1. bimolecular oxidative-addition reaction between IrCl(CO)3(g) and Si2H6(g) producing Ir(SiH3)2Cl(CO)3(g): transition-state theory with Eckart tunneling on ωB97M-V//ωB97X-D3(BJ) (remark: this method missed its lab check on rates; may be far slower at low pressure) log10 of the fraction of collisions leading to reaction at 100 °C (high-pressure limit) -11.5, log10 of the fraction of collisions leading to reaction at 200 °C (high-pressure limit) -10.2, log10 of the fraction of collisions leading to reaction at 300 °C (high-pressure limit) -9.3, log10 of the fraction of collisions leading to reaction at 400 °C (high-pressure limit) -8.7
2. gas-phase ion-pair dissociation e⁻ + CH3CHF → C2H3F⁺ + H⁻ + e⁻, parent molecule: 1-fluoroethyl radical: PBE0-D3(BJ)//ωB97X-D3(BJ) (remark: not checked against measurements) thermochemical threshold at 0 K 11.12 eV